Computed values

Formula & Symmetry & Case & Functional & Remark & Result \\
\hline
LaYSc2Au4In4 & C2/m & - & HSE06 & - & volume per atom 22.8 Å3/atom \\
Ti₂Au₂CuZnAl₂ & P4̄m2 & lattice fixed to that of Sc₂Au₂CuZnAl₂ & r²SCAN & - & calculated energy band gap 0.00 eV \\
Mg₂ZrN₂ & P3̄m1 & - & PET-OMAD-S (machine-learned potential) & - & heat of formation -1.15 eV/atom \\
Li₂SiTe₃ & Cc & - & r²SCAN+D3(BJ)-ATM & - & conduction-band effective mass 1.01 m0 \\
CdPb₃S₂Se₂ & Pmm2 & - & vdW-DF2 & - & heat of formation -0.64 eV/atom \\
Ir₄RhAl₅ & P4/m & - & HSE06 & doubtful: it includes the strain energy of another functional's geometry & heat of formation -1.21 eV/atom \\
LaIrP & I41md & - & HSE12s & - & volume per atom 20.4 Å3/atom \\
FeSbS & Pmn2₁ & - & PET-OMat-S (machine-learned potential) & - & lowest optical phonon frequency at Γ (imaginary shown as negative) 123.1 cm-1 \\
Na₄AgCl₅ & R3̄m & - & PBEsol & - & volume per atom 21.6 Å3/atom \\
Li₃NbSe₂Te₂ & Cmm2 & - & optB88-vdW & doubtful: it includes the strain energy of another functional's geometry & heat of formation -0.87 eV/atom \\
In₅NP₄ & R3m & - & r²SCAN & - & unit-cell edge length a 4.056 Å; unit cell dimension c 49.77 Å; ρ 5.003 g/cc; average nearest-neighbor distance 2.436 Å; minimum distance from In to its nearest neighbors 2.170 Å; longest center-to-vertex distance in the In coordination polyhedron 2.555 Å \\
CaSnSe₂ & R3̄m & - & r²SCAN & - & volume per atom 27.2 Å3/atom \\